Relaxed structures from a DFT study of Si on P's site at the P core of the 30° Shockley partial in GaP (F-43m)

They can include metastable forms and reference structures, such as a clean host or a free molecule. Learned potentials proposed many of the starting structures, and made any amorphous part.

The defect in the dipole's cell (Ga288P287Si, charge -2, net moment 1 μB), relaxed in r2SCAN:
576
Lattice="20.6184 -18.908 0.9328 19.5518 18.908 -0.8187 0 0 15.4207" pbc="T T T"
P 12.014 9.046 -0.347
Ga 27.624 9.836 -0.274
P 16.534 5.896 -0.178
Ga 25.441 6.675 -0.197
P 18.74 9.034 -0.157
P 25.413 9.029 -0.199
Ga 14.258 9.823 -0.225
P 14.284 12.19 -0.199
Ga 16.592 3.536 -0.117
Ga 23.286 3.531 -0.094
P 23.224 5.889 -0.146
Ga 18.763 6.674 -0.146
Ga 20.968 9.818 -0.15
P 20.97 12.177 -0.115
Ga 16.527 12.97 -0.125
Ga 23.194 12.966 -0.139
P 23.218 15.322 -0.066
Ga 14.62 0.386 0.033
P 16.587 15.33 -0.041
Ga 18.829 16.132 -0.013
P 12.474 -0.433 0.11
Ga 25.825 -2.746 0.228
Ga 12.473 -2.799 0.268
P 28.167 -6.668 0.387
Ga 10.326 -6.055 0.441
P 30.425 -3.448 0.387
Ga 30.407 -5.835 0.479
P 10.338 -3.757 0.457
P 8.074 -6.738 0.576
Ga 5.879 -2.775 0.711
Ga 32.693 -2.701 0.827
P 5.905 -0.404 0.862
Ga 3.761 0.412 0.929
P 39.62 -0.407 1.067
Ga 37.426 0.396 1.122
P 32.866 -0.355 1.23
P 4.058 2.768 1.163
Ga 6.337 3.53 1.243
P 6.384 5.903 1.324
Ga 33.165 3.602 1.443
P 33.202 5.949 1.479
Ga 8.64 6.66 1.497
P 11.006 2.712 1.62
P 30.952 2.886 1.609
Ga 28.76 6.732 1.611
P 28.745 9.074 1.632
Ga 10.893 9.859 1.556
Si 9.209 -0.593 1.651
Ga 13.215 3.54 1.726
P 13.17 5.905 1.654
P 26.56 5.902 1.723
Ga 15.403 6.684 1.735
P 15.389 9.046 1.715
Ga 24.299 9.81 1.738
P 17.727 2.747 1.834
P 24.405 2.748 1.838
Ga 19.946 3.53 1.846
Ga 26.614 3.542 1.776
P 19.885 5.888 1.79
Ga 22.107 6.671 1.782
P 22.078 9.027 1.774
Ga 17.624 9.824 1.769
P 17.638 12.185 1.804
P 24.291 12.16 1.77
Ga 19.87 12.972 1.824
P 28.886 -0.39 1.881
Ga 24.534 0.389 1.936
P 19.917 15.332 1.905
Ga 22.148 16.134 1.888
P 15.673 -0.401 2.009
P 22.324 -0.403 1.972
Ga 11.301 0.366 1.976
Ga 17.87 0.39 1.978
P 18.006 -16.142 2.123
Ga 20.231 -15.345 2.094
P 20.233 -3.543 2.105
Ga 15.773 -2.759 2.123
Ga 22.455 -2.76 2.108
P 20.295 -12.982 2.167
Ga 15.865 -12.181 2.222
Ga 22.529 -12.197 2.18
P 15.868 -9.826 2.245
P 22.549 -9.833 2.204
Ga 24.786 -9.051 2.249
Ga 18.088 -9.043 2.203
P 18.067 -6.685 2.186
P 24.777 -6.687 2.22
Ga 20.289 -5.902 2.171
P 13.575 -3.564 2.204
P 26.972 -3.535 2.197
Ga 29.204 -2.709 2.238
Ga 30.939 0.628 2.241
Ga 13.613 -5.918 2.254
Ga 27.014 -5.897 2.288
Ga 9.19 -2.865 2.322
P 29.278 -9.862 2.389
Ga 11.425 -9.082 2.365
P 11.414 -6.744 2.385
P 31.532 -6.665 2.441
Ga 6.954 -5.961 2.52
P 6.975 -3.631 2.577
Ga 33.785 -5.911 2.652
P 33.837 -3.548 2.736
Ga 7.267 0.378 2.687
Ga 36.103 -2.778 2.829
P 2.712 -0.405 2.861
Ga 0.525 0.401 2.918
P 36.331 -0.419 3.034
Ga 34.142 0.361 3.129
P 7.483 2.727 3.168
P 34.247 2.752 3.328
Ga 32.098 6.724 3.427
Ga 9.773 3.444 3.464
Ga 29.886 3.698 3.548
P 9.775 5.842 3.453
P 29.859 6.02 3.54
P 12.016 9.048 3.51
Ga 12.011 6.665 3.555
Ga 14.258 9.829 3.631
Ga 27.635 9.84 3.58
P 14.361 2.745 3.693
P 27.727 2.758 3.697
Ga 16.587 3.531 3.743
P 16.532 5.894 3.678
P 23.229 5.891 3.708
Ga 18.762 6.674 3.711
Ga 25.447 6.685 3.657
P 18.743 9.035 3.698
P 25.418 9.039 3.655
Ga 20.971 9.822 3.706
P 14.279 12.198 3.66
P 20.982 12.183 3.74
Ga 16.523 12.972 3.735
Ga 23.209 12.976 3.713
Ga 27.8 0.376 3.825
P 21.074 2.745 3.784
Ga 23.287 3.532 3.76
P 16.576 15.333 3.825
P 23.257 15.336 3.783
Ga 18.818 16.132 3.847
P 19.003 -0.4 3.909
P 25.605 -0.404 3.902
Ga 14.517 0.387 3.914
Ga 21.206 0.387 3.89
P 21.329 -16.138 4.015
Ga 23.575 -15.345 4.029
Ga 19.108 -2.758 4.023
P 12.319 -0.413 3.974
Ga 16.902 -15.349 4.068
P 16.962 -12.984 4.135
P 23.642 -12.98 4.109
Ga 19.185 -12.195 4.103
P 19.2 -9.833 4.128
Ga 21.428 -9.049 4.128
P 21.411 -6.688 4.108
Ga 16.949 -5.903 4.114
Ga 23.642 -5.907 4.133
P 16.898 -3.546 4.052
P 23.587 -3.548 4.059
Ga 12.436 -2.769 4.118
Ga 25.815 -2.754 4.091
Ga 25.889 -12.204 4.175
P 25.916 -9.832 4.189
Ga 14.758 -9.045 4.183
P 14.736 -6.694 4.172
P 28.171 -6.666 4.242
P 30.439 -3.444 4.238
P 12.547 -9.845 4.27
Ga 28.161 -9.047 4.292
Ga 10.282 -5.922 4.306
Ga 30.412 -5.833 4.332
P 10.242 -3.571 4.298
P 8.069 -6.723 4.43
Ga 5.94 -2.775 4.537
P 6.128 -0.405 4.639
Ga 32.73 -2.734 4.67
Ga 31.006 0.625 4.722
Ga 3.919 0.395 4.755
P 39.577 -0.407 4.94
Ga 37.38 0.397 5.006
P 4.085 2.763 5.01
P 33.054 -0.413 5.076
Ga 6.351 3.538 5.08
P 6.392 5.908 5.176
Ga 33.185 3.608 5.278
P 33.21 5.954 5.333
Ga 8.647 6.659 5.347
P 30.988 2.87 5.426
Ga 10.893 9.861 5.411
P 10.955 2.689 5.474
P 13.155 5.882 5.511
Ga 28.755 6.742 5.492
P 28.744 9.082 5.498
Ga 13.191 3.508 5.584
Ga 26.605 3.547 5.612
P 19.887 5.89 5.645
P 26.556 5.907 5.579
Ga 15.392 6.671 5.589
Ga 22.11 6.673 5.636
P 15.385 9.036 5.568
P 22.082 9.031 5.629
Ga 17.621 9.818 5.623
Ga 24.303 9.817 5.594
P 24.297 12.17 5.628
P 29.063 -0.341 5.727
P 17.729 2.748 5.689
P 24.399 2.748 5.694
Ga 19.948 3.531 5.701
P 17.641 12.18 5.656
Ga 19.874 12.972 5.675
Ga 22.162 16.138 5.73
P 15.677 -0.402 5.838
P 22.302 -0.405 5.842
Ga 17.873 0.39 5.816
Ga 24.502 0.389 5.815
P 19.929 15.332 5.752
Ga 11.16 0.351 5.887
P 17.996 -16.142 5.982
Ga 20.226 -15.345 5.952
P 20.293 -12.982 6.023
Ga 22.528 -12.194 6.036
P 18.065 -6.684 6.045
Ga 20.287 -5.902 6.029
P 13.567 -3.559 6.039
P 20.229 -3.544 5.965
P 26.994 -3.518 6.05
Ga 15.768 -2.76 5.968
Ga 22.45 -2.761 5.967
Ga 15.87 -12.177 6.077
P 15.87 -9.823 6.103
P 22.551 -9.829 6.059
Ga 18.089 -9.041 6.061
Ga 24.789 -9.047 6.105
P 24.785 -6.681 6.075
Ga 13.611 -5.913 6.1
Ga 27.024 -5.885 6.142
Ga 29.232 -2.677 6.087
P 29.281 -9.863 6.244
Ga 11.422 -9.072 6.201
P 11.409 -6.732 6.201
P 31.53 -6.664 6.299
Ga 9.179 -2.857 6.304
Ga 6.961 -5.949 6.38
Ga 33.781 -5.909 6.517
P 6.965 -3.608 6.454
P 33.825 -3.545 6.615
Ga 36.088 -2.767 6.696
P 2.76 -0.4 6.665
Ga 0.564 0.4 6.737
Ga 7.133 0.38 6.661
P 9.218 -0.585 6.757
P 36.264 -0.403 6.928
Ga 34.056 0.419 7.049
P 7.467 2.726 7.021
P 34.236 2.784 7.193
Ga 9.762 3.439 7.334
P 9.768 5.837 7.311
Ga 32.092 6.726 7.279
Ga 29.893 3.595 7.383
P 29.874 5.951 7.386
Ga 12.006 6.66 7.411
P 12.014 9.044 7.364
Ga 27.625 9.846 7.437
P 14.363 2.736 7.547
P 27.709 2.774 7.542
P 16.531 5.894 7.532
Ga 25.442 6.679 7.514
P 25.414 9.035 7.512
Ga 14.258 9.822 7.485
P 14.285 12.189 7.512
Ga 27.878 0.422 7.618
P 21.071 2.744 7.641
Ga 16.584 3.532 7.595
Ga 23.285 3.533 7.617
P 23.224 5.891 7.565
Ga 18.761 6.674 7.565
P 18.741 9.035 7.554
Ga 20.97 9.82 7.561
P 20.976 12.18 7.596
Ga 16.528 12.97 7.586
Ga 23.201 12.972 7.569
P 23.233 15.33 7.642
P 25.665 -0.392 7.728
P 16.591 15.33 7.67
Ga 18.835 16.132 7.696
P 12.402 -0.422 7.806
P 18.972 -0.4 7.772
Ga 14.572 0.379 7.758
Ga 21.181 0.385 7.754
P 21.34 -16.139 7.863
Ga 16.903 -15.345 7.929
Ga 23.585 -15.349 7.874
P 16.882 -3.543 7.909
P 23.596 -3.542 7.911
Ga 19.096 -2.757 7.879
Ga 25.826 -2.746 7.939
P 16.963 -12.981 7.991
P 23.646 -12.983 7.959
Ga 19.186 -12.195 7.959
Ga 25.892 -12.207 8.029
P 19.203 -9.833 7.983
P 25.916 -9.835 8.045
Ga 14.748 -9.043 8.039
Ga 21.431 -9.048 7.984
P 14.723 -6.688 8.028
P 21.416 -6.686 7.962
Ga 16.939 -5.9 7.97
Ga 23.647 -5.903 7.986
Ga 12.456 -2.781 7.973
P 12.531 -9.831 8.123
Ga 28.16 -9.05 8.146
P 28.168 -6.669 8.098
P 30.425 -3.448 8.098
Ga 10.315 -6.01 8.163
Ga 30.407 -5.835 8.19
P 10.308 -3.7 8.167
P 8.073 -6.725 8.286
Ga 5.899 -2.763 8.409
Ga 32.693 -2.702 8.537
P 5.977 -0.394 8.57
Ga 3.812 0.403 8.638
P 39.632 -0.407 8.774
Ga 37.434 0.395 8.831
P 32.865 -0.356 8.939
P 4.065 2.765 8.872
Ga 6.342 3.524 8.943
P 6.387 5.898 9.035
Ga 33.165 3.601 9.152
P 33.203 5.948 9.186
Ga 8.643 6.654 9.205
P 10.972 2.687 9.333
P 30.952 2.886 9.319
Ga 28.76 6.736 9.321
P 28.745 9.079 9.342
Ga 10.893 9.857 9.267
Ga 13.196 3.515 9.436
P 13.157 5.886 9.365
P 26.561 5.904 9.433
Ga 15.394 6.672 9.445
P 15.384 9.037 9.426
Ga 24.302 9.817 9.449
P 17.72 2.746 9.545
P 24.406 2.748 9.548
Ga 26.615 3.543 9.486
P 19.883 5.888 9.501
Ga 22.107 6.673 9.493
P 22.08 9.03 9.485
Ga 17.62 9.82 9.479
P 17.638 12.182 9.515
P 24.296 12.17 9.481
Ga 19.871 12.971 9.533
P 9.144 -0.593 9.568
P 28.886 -0.391 9.591
Ga 24.536 0.39 9.645
Ga 19.942 3.529 9.556
P 19.922 15.332 9.615
Ga 22.155 16.134 9.596
P 15.643 -0.4 9.729
P 22.327 -0.403 9.68
Ga 11.238 0.345 9.705
Ga 17.849 0.388 9.691
P 18.009 -16.143 9.833
Ga 20.235 -15.347 9.803
P 20.233 -3.544 9.814
Ga 15.762 -2.758 9.835
Ga 22.455 -2.76 9.817
P 20.297 -12.984 9.877
Ga 15.865 -12.181 9.931
Ga 22.531 -12.199 9.889
P 22.551 -9.835 9.914
Ga 18.089 -9.043 9.912
P 18.068 -6.686 9.894
P 24.778 -6.688 9.931
Ga 20.289 -5.902 9.88
P 13.559 -3.553 9.914
P 26.972 -3.535 9.907
Ga 29.204 -2.709 9.948
P 15.869 -9.826 9.953
Ga 24.787 -9.052 9.96
Ga 13.607 -5.909 9.965
Ga 27.014 -5.897 9.999
Ga 30.938 0.628 9.951
P 29.279 -9.867 10.1
Ga 11.421 -9.068 10.076
P 11.404 -6.724 10.1
Ga 9.182 -2.85 10.071
P 31.532 -6.667 10.152
Ga 6.961 -5.949 10.232
P 6.971 -3.609 10.295
Ga 33.784 -5.912 10.362
P 33.837 -3.549 10.446
Ga 36.104 -2.779 10.538
Ga 7.237 0.37 10.486
P 2.732 -0.404 10.566
Ga 0.538 0.4 10.624
P 36.332 -0.419 10.74
Ga 34.142 0.361 10.837
P 7.485 2.718 10.879
P 34.248 2.751 11.037
Ga 32.099 6.721 11.132
Ga 9.77 3.436 11.189
P 9.771 5.834 11.168
P 29.859 6.02 11.249
P 12.014 9.042 11.221
Ga 29.886 3.698 11.257
Ga 12.008 6.658 11.268
Ga 14.255 9.825 11.341
Ga 27.635 9.84 11.291
P 14.348 2.736 11.406
P 27.727 2.758 11.406
P 16.526 5.887 11.388
P 23.23 5.892 11.418
Ga 18.757 6.67 11.421
Ga 25.447 6.686 11.367
P 18.74 9.032 11.408
P 25.418 9.04 11.366
Ga 20.969 9.819 11.416
P 14.277 12.194 11.37
Ga 16.521 12.97 11.444
Ga 23.206 12.972 11.426
Ga 27.801 0.376 11.535
P 21.074 2.745 11.492
Ga 16.579 3.524 11.453
Ga 23.287 3.533 11.469
P 20.979 12.18 11.451
P 16.575 15.332 11.534
P 23.249 15.333 11.5
P 19.005 -0.402 11.61
P 25.607 -0.404 11.611
Ga 14.476 0.379 11.638
Ga 21.208 0.387 11.595
Ga 18.816 16.131 11.555
P 21.333 -16.139 11.725
Ga 23.579 -15.347 11.737
Ga 19.108 -2.759 11.73
P 12.253 -0.417 11.729
Ga 16.903 -15.349 11.777
P 16.963 -12.985 11.843
P 23.643 -12.982 11.819
Ga 19.186 -12.196 11.812
P 19.2 -9.833 11.837
Ga 21.428 -9.049 11.837
P 21.411 -6.689 11.817
Ga 16.95 -5.904 11.822
Ga 23.642 -5.907 11.843
P 16.897 -3.548 11.758
P 23.587 -3.548 11.768
Ga 12.433 -2.77 11.841
Ga 25.816 -2.754 11.801
Ga 25.89 -12.207 11.885
P 25.916 -9.835 11.9
Ga 14.758 -9.046 11.89
P 14.737 -6.694 11.877
P 30.439 -3.445 11.948
P 12.549 -9.849 11.971
Ga 28.161 -9.049 12.002
P 28.171 -6.667 11.952
Ga 10.275 -5.915 12.031
Ga 30.412 -5.834 12.042
P 10.233 -3.552 12.049
P 8.066 -6.721 12.143
Ga 5.929 -2.786 12.267
Ga 32.729 -2.734 12.379
P 6.098 -0.418 12.405
Ga 31.006 0.625 12.432
Ga 3.893 0.396 12.486
P 39.574 -0.407 12.641
Ga 37.377 0.397 12.711
P 4.08 2.762 12.725
P 33.055 -0.413 12.784
Ga 6.349 3.529 12.799
P 6.391 5.901 12.887
Ga 33.185 3.607 12.986
P 33.21 5.953 13.04
P 30.987 2.87 13.135
Ga 8.645 6.657 13.059
Ga 10.892 9.86 13.121
P 10.941 2.668 13.205
P 13.148 5.872 13.224
Ga 28.755 6.738 13.201
P 28.744 9.077 13.207
Ga 13.184 3.496 13.301
Ga 26.605 3.545 13.322
P 26.556 5.905 13.288
Ga 15.388 6.664 13.301
Ga 22.109 6.672 13.345
P 15.381 9.031 13.279
P 22.08 9.029 13.339
Ga 17.618 9.814 13.333
Ga 24.302 9.813 13.305
P 24.293 12.166 13.341
P 29.063 -0.341 13.437
P 17.73 2.747 13.396
P 24.399 2.747 13.404
Ga 19.949 3.53 13.409
P 19.887 5.889 13.354
P 17.637 12.177 13.366
Ga 19.869 12.968 13.386
Ga 22.149 16.135 13.444
P 15.69 -0.406 13.531
P 22.304 -0.405 13.548
Ga 17.883 0.389 13.516
Ga 24.504 0.388 13.524
P 19.919 15.329 13.462
P 17.995 -16.142 13.692
Ga 20.225 -15.344 13.661
P 20.292 -12.981 13.733
Ga 22.527 -12.194 13.745
Ga 20.287 -5.903 13.738
P 13.575 -3.567 13.749
P 20.23 -3.545 13.673
Ga 15.774 -2.764 13.677
Ga 22.45 -2.762 13.676
Ga 11.15 0.339 13.715
Ga 15.87 -12.179 13.785
P 15.87 -9.824 13.811
P 22.551 -9.829 13.769
Ga 18.09 -9.043 13.77
Ga 24.789 -9.047 13.815
P 18.066 -6.686 13.753
P 24.785 -6.681 13.785
Ga 13.617 -5.921 13.808
P 26.994 -3.518 13.759
Ga 29.232 -2.677 13.796
Ga 11.426 -9.089 13.903
P 11.419 -6.753 13.9
Ga 27.024 -5.885 13.852
P 29.279 -9.865 13.954
P 31.529 -6.665 14.009
Ga 6.959 -5.959 14.097
Ga 9.17 -2.876 14.078
Ga 33.78 -5.909 14.226
P 6.955 -3.619 14.179
P 33.824 -3.545 14.324
Ga 36.087 -2.766 14.405
P 2.724 -0.402 14.378
Ga 0.538 0.402 14.446
Ga 7.081 0.382 14.415
P 36.263 -0.402 14.635
P 9.162 -0.597 14.72
P 7.463 2.726 14.743
Ga 34.055 0.42 14.758
P 34.234 2.785 14.903
P 9.766 5.843 15.024
Ga 32.093 6.72 14.988
Ga 9.766 3.449 15.063
Ga 29.892 3.593 15.093
P 29.874 5.949 15.096
Ga 12.007 6.663 15.123
Ga 27.877 0.421 15.329
P 14.373 2.74 15.258
P 27.708 2.773 15.252
P 25.664 -0.392 15.439
P 21.072 2.743 15.35
P 18.979 -0.4 15.475
Ga 21.186 0.384 15.461
P 21.333 -16.138 15.573
Ga 16.902 -15.344 15.639
Ga 23.579 -15.346 15.588
P 16.889 -3.546 15.617
P 23.595 -3.542 15.621
Ga 19.101 -2.758 15.588
P 16.962 -12.981 15.701
P 23.642 -12.981 15.669
Ga 19.185 -12.194 15.669
Ga 25.89 -12.208 15.739
P 19.202 -9.832 15.693
Ga 14.75 -9.049 15.748
Ga 21.43 -9.047 15.694
P 14.728 -6.694 15.737
P 21.415 -6.686 15.672
Ga 16.943 -5.903 15.679
Ga 23.646 -5.903 15.696
P 12.534 -9.839 15.831
P 25.915 -9.835 15.754
Ga 28.159 -9.049 15.856
